{"formula": "Be₃Ge₃O₁₃Zn₄(110) surface", "sg": "P4̄3n, No. 218", "xc": "r2SCAN", "γ_surf [J/m2]": 0.99}
{"formula": "lithium metaborate (LiBO₂)", "sg": "P2₁, No. 4", "case": "(102̄)-oriented surface", "xc": "r2SCAN", "γ_surf [J/m2]": 0.30}
{"formula": "CaSnTe₂(111) surface", "sg": "C2/c, No. 15", "xc": "r2SCAN+rVV10", "γ_surf [J/m2]": 0.44}
{"formula": "CaInNaPbSe₄(101̄) surface", "sg": "C2/c, No. 15", "xc": "r2SCAN", "γ_surf [J/m2]": 0.33}
{"formula": "Ca₄O₂₄Re₂Sr₇W₂(101) surface", "sg": "I4₁/a, No. 88", "xc": "r2SCAN", "remark": "may be polar", "γ_surf [J/m2]": 0.81}
{"formula": "Hf2N", "sg": "P42/mnm", "case": "(101) surface", "xc": "r2SCAN", "γ_surf [J/m2]": 2.56}
{"formula": "CaNiCuP2", "sg": "P4/nmm", "case": "(104) surface, no spin", "xc": "r2SCAN", "γ_surf [J/m2]": 0.89}
{"formula": "AlC₄N₁₄NaOSi₆(100) surface", "sg": "P2₁, No. 4", "xc": "r2SCAN", "γ_surf [J/m2]": 1.37}
{"formula": "HfZr", "sg": "P-6m2", "case": "(21-30) surface", "xc": "r2SCAN", "γ_surf [J/m2]": 1.93}
{"formula": "Hg2GeSe4", "sg": "Fddd", "case": "(110) surface", "xc": "r2SCAN+rVV10", "remark": "perhaps lowered by a distortion", "γ_surf [J/m2]": 0.24}
{"formula": "chalcopyrite silver indium sulfide(102) surface", "xc": "r2SCAN+rVV10", "γ_surf [J/m2]": 0.61}
{"formula": "BaCa₄Ge₂N₆(113̄) surface", "sg": "C2/m, No. 12", "xc": "r2SCAN", "γ_surf [J/m2]": 0.89}